Ru2Pt in Immm, (001) surface, 12.4 Å film / PBE / surface energy: 3.2 J/m2
fluorite-type CoSi2 in Fm-3m, (110) surface, 3.8 Å film / r2SCAN (remark: doubtful: it includes the strain energy of another functional's geometry) / surface energy: 1.8 J/m2
Li2Sr2CTe in Pmn21, (100) surface, 8.2 Å film / LDA (remark: doubtful: it includes the strain energy of another functional's geometry) / surface energy: 0.5 J/m2
Re1 Ru1 in R-3m, (10-10) slab, 4.7 Å film / PBEsol / surface energy: 3.2 J/m2
PdNi5 in P2/m, (001) surface, 6.1 Å film / vdW-DF-cx (remark: doubtful: it includes the strain energy of another functional's geometry) / surface energy: 2.8 J/m2
Ge2 Ir1 Pt1 in Pmc2₁, (010) slab, 6.3 Å film / PET-MAD-S 1.6 (machine-learned potential) / surface energy: 1.8 J/m2
Fe in Fm-3m, (001) slab, 13.6 Å film / PBEsol (remark: doubtful) / surface energy: 3.8 J/m2 [experiment: Fe (phase not stated): mean surface energy 1.95 J/m² (solid-vapor surface)]
IrO2 in P42/mnm, (001) surface, 7.9 Å film / PBEsol / surface energy: 2.8 J/m2
Al1 N3 Sc1 Y1 in P3m1, (11-20) slab, 9.6 Å film / PBE / surface energy: 1.8 J/m2
Ga1 In1 in Pm-3m, (110) slab, 15.0 Å film / PET-OMat-S (machine-learned potential) / surface energy: 0.3 J/m2
tetragonal WSi₂ in I4/mmm, (110) slab, 9.0 Å film / optB88-vdW (remark: doubtful: it includes the strain energy of another functional's geometry) / surface energy: 2.3 J/m2
S1 Se1 Zn2 in Cm, (010) slab, 5.8 Å film / PET-OMAD-S (machine-learned potential) / surface energy: 0.5 J/m2
Al1 Ga3 N4 in P3m1, (11-20) slab, 8.0 Å film / PBEsol (remark: doubtful: it includes the strain energy of another functional's geometry) / surface energy: 2.0 J/m2
Mg2 S5 Zn3 in R3m, (11-20) slab, 5.8 Å film / PBEsol / surface energy: 0.6 J/m2
O1 Y1 in Fm-3m, (001) slab, 7.2 Å film / SevenNet-0 (machine-learned potential) / surface energy: 0.7 J/m2
Ag1 Mg3 in P6₃/mmc, (0001) slab, 9.7 Å film / LDA (VWN) (remark: doubtful: it includes the strain energy of another functional's geometry) / surface energy: 0.9 J/m2
chalcopyrite CuInS2 in I-42d, (110) surface, 9.7 Å film / PET-OMAD-S+D3(BJ) (machine-learned potential) / surface energy: 0.8 J/m2
Au1 Pt1 in P-6m2, (11-20) slab, 8.3 Å film / r2SCAN / surface energy: 1.5 J/m2
TiCuAl2 in Imm2, (100) surface, 8.2 Å film / EAM (force field) / surface energy: 1.4 J/m2
Mo1 W4 in C2/m, (100) slab, 12.9 Å film / PBEsol / surface energy: 3.8 J/m2
L10 FePt in P4/mmm, (110) surface, 11.4 Å film / MACE-MPA-0 (machine-learned potential) / surface energy: 2.0 J/m2
Ge1 Sc2 Se2 Te2 in Imm2, (010) slab, 8.5 Å film / PET-MAD-S 1.6 (machine-learned potential) / surface energy: 0.3 J/m2
B2 C1 Ni2 Y1 in I4/mmm, (100) slab, 7.1 Å film / PBE / surface energy: 2.1 J/m2
GaAlAsSb in P3m1, (11-20) surface, 8.4 Å film / PET-OMAD-S (machine-learned potential) / surface energy: 0.5 J/m2
CoNiSi4 in P4/mmm, (101) surface, 9.2 Å film / PBEsol / surface energy: 1.5 J/m2
Co1 Si1 V1 in Pnma, (010) slab, 5.3 Å film / r2SCAN (remark: doubtful: it includes the strain energy of another functional's geometry) / surface energy: 3.2 J/m2
NbPS in Immm, (001) surface, 6.0 Å film / CHGNet 0.3.0 (machine-learned potential) / surface energy: 1.0 J/m2
bromellite (BeO), (11-20) slab, 13.5 Å film / SCAN (remark: doubtful: it includes the strain energy of another functional's geometry) / surface energy: 1.6 J/m2
Al3 In2 P5 in Imm2, (100) slab, 8.0 Å film / r2SCAN / surface energy: 0.9 J/m2
alpha-GeTe in R3m, (11-20) slab, 10.4 Å film / PBE (remark: doubtful: it includes the strain energy of another functional's geometry) / surface energy: 0.3 J/m2
As4 Ga1 In4 P1 in I-4m2, (100) slab, 4.2 Å film / PBEsol / surface energy: 0.5 J/m2
Fe1 Ni1 in P4/nmm, (100) slab, 7.5 Å film / EAM (force field) / surface energy: 2.0 J/m2